First-principles data

According to hybrid DFT (HSE06), CaTe₃ [P4̄2₁m] has a calculated min. direct gap of 1.31 eV and a calculated Eg (with SOC) of 1.06 eV.

At the r2SCAN+rVV10 level, Li₂Pb₅Cl₁₂ [C2/m] shows a cell volume per atom of 27.0 Å^3/atom.

According to r2SCAN+rVV10, the Ga₃(NO₂)₄(NO₃)₁₆As(100) surface [I4̄] has a γ_surf of 0.21 J m-2.

At the r2SCAN+rVV10 level, Hg₈Cd₇NbTe₈S₈ [P1] shows a formation energy from the elements of -0.34 eV atom⁻¹.

According to DFT (r2SCAN), the Hf₄Zr₃N₈(201̄) surface [C2/m] has an Ead of H using r²SCAN of -0.261 eV.

At the hybrid DFT (HSE06) level, ZnInAlS₄ [I4̄] shows a calculated band gap Eg of 3.34 eV.

At the DFT (r2SCAN) level, the (31-1) surface of Ti5N2 [C2/c] shows a work function φ of 3.05 eV.

At the r2SCAN+rVV10 level, HfS₃ [P2₁/m] shows a K0 of 45 GPa.

At the HSE06 with spin-orbit coupling where it matters, averaged at 300 K, over all directions level, SrAl₂Te₄ [I422] shows a HSE06 mean hole effective mass mh* of 0.53 mₑ.

At the the study of a defect in HSE06 (with r2SCAN+rVV10's lattice and size correction) level, hydrogen at an interstitial site (Hᵢ) in Ag₂CdSnSe₂S₂ [C2] shows a HSE06 defect formation energy of interstitial hydrogen in the +1 charge state (Fermi level at the VBM, H₂ gas reservoir) of 0.47 eV.

At the hybrid DFT (HSE06) level, Lu₂ZrO₅ [Cmcm] shows a calculated min. direct gap of 5.97 eV and a calculated Eg (with SOC) of 5.78 eV.

At the r2SCAN+rVV10 level, Er₃CuSiS₇ [P6₃] shows a formation energy from the elements of -1.78 eV atom⁻¹.